First-principles data

According to DFT-HSE06, the O_{N}-O_{N} associate in wurtzite AlN (charge +1, spin 1/2, about Cs symmetry, nucleus: Al with 3 N at 1.85 to 1.88 Å and 1 O at 1.87 Å, 3.21 Å from the atom with the most spin, mean of 2 alike) (remark: this charge is never the stable one) has a quadrupole coupling eQVzz/h of ²⁷Al of 10.5 MHz, a field-gradient asymmetry η of 0.39, a net spin on the atom (in its Voronoi cell) of 0.010 electrons, a net s spin on the atom (in its PAW sphere) of 0.003 electrons, a net p spin on the atom (in its PAW sphere) of 0.004 electrons and a net d spin on the atom (in its PAW sphere) of 0.001 electrons.